DFT results

r²SCAN gives a pair of substitutional Ti and F atoms on the Cu sublattice of Cu (#225) (supercell of 108 sites, pair distance 1.90 Å, ideal sites 2.53 Å apart, 4 shared host neighbours) a relaxation volume change ΔV_rel on pairing of 1.4 Å^3, a largest displacement among the host lattice atoms of 0.17 Å, a Bader charge on Ti of 1.50 e, a minimum Ti-Cu distance of 2.57 Å, a Ti off-site displacement of 0.10 Å and a Bader charge on F of -0.74 e. r²SCAN predicts that the Cl-O pair (Cl off-centre on a vacant Ir site and O off-centre on a vacant Ir site) in Ir (Fm-3m) (108-site supercell, 2.69 Å apart, on lattice sites 2.72 Å apart, sharing no host neighbours, Cl beside 4 Ir, O beside 3 Ir) has a relaxation volume change ΔV_rel on pairing of -0.4 Å^3, a largest displacement among the host lattice atoms of 0.14 Å, a Bader charge on Cl of -0.32 e, a minimum Cl-Ir distance of 2.42 Å, a Cl off-site displacement of 1.10 Å and a Bader charge on O of -0.81 e. r²SCAN predicts that a pair of substitutional tantalum (replacing ruthenium) and interstitial oxygen atoms in Ru (#194) (96-atom host supercell, defects separated by 1.94 Å, no host atom adjacent to both, 3 ruthenium atoms next to the oxygen) has a relaxation volume change ΔV_rel on pairing of -0.2 Å^3, a largest displacement among the host lattice atoms of 0.38 Å, a Bader charge on Ta of 1.52 e, a minimum Ta-Ru distance of 2.58 Å, a Ta off-site displacement of 0.20 Å and a Bader charge on O of -1.05 e. r²SCAN gives the defect complex of As_Si with off-centre C_Ni in NiSi (#62) (MnP-type structure, 96-site supercell, pair separation 3.09 Å, lattice-site separation 2.39 Å, no shared host neighbors, C coordinated by 4 Si and 1 Ni) a relaxation volume change ΔV_rel on pairing of -0.8 Å^3, a largest displacement among the host lattice atoms of 0.57 Å, a Bader charge on As of -0.09 e, a minimum As-Ni distance of 2.30 Å, an As off-site displacement of 0.03 Å and a Bader charge on C of -2.51 e. r²SCAN gives the H-S pair (interstitial H and S on Mo's site) in Mo (Im-3m) (108-site supercell, 2.95 Å apart, sharing no host neighbours, H beside 4 Mo) a relaxation volume change ΔV_rel on pairing of 0.8 Å^3, a largest displacement among the host lattice atoms of 0.12 Å, a Bader charge on H of -0.54 e, a minimum H-Mo distance of 1.81 Å, a Bader charge on S of -1.02 e and a minimum S-Mo distance of 2.49 Å. r²SCAN predicts that the C-O pair (C off-centre on a vacant Ni site and O off-centre on a vacant Ni site) in NiAl (Pm-3m) (CsCl type structure, 108-site supercell, 2.76 Å apart, on lattice sites 2.86 Å apart, sharing 2 host neighbours, C beside 1 Ni and 4 Al, O beside 4 Al and 1 Ni) has a relaxation volume change ΔV_rel on pairing of 0.4 Å^3, a largest displacement among the host lattice atoms of 0.32 Å, a Bader charge on C of -2.45 e, a minimum C-Ni distance of 1.95 Å, a C off-site displacement of 1.15 Å and a Bader charge on O of -1.71 e.